Si on Zn's site with added H near the interface of amorphous Al2O3 on amorphous InGaZn4O7, 2.6 Å into the amorphous InGaZn4O7 from interface 1 / r²SCAN (remark: one site in one model; includes a wider rearrangement of the stack; not checked against measurements) / H binding energy relative to interstitial H 6.9 Å into a-InGaZn4O7, positive if bound, EF at the VBM of a-InGaZn4O7: -0.62 eV / hydrogen binding energy with respect to interstitial H 6.9 Å into amorphous InGaZn4O7 (positive = bound), Fermi level in the middle of the amorphous InGaZn4O7 band gap: -0.62 eV / binding energy versus interstitial H 6.9 Å into amorphous InGaZn4O7, positive if bound, n-type limit with EF at the a-InGaZn4O7 CBM: -0.62 eV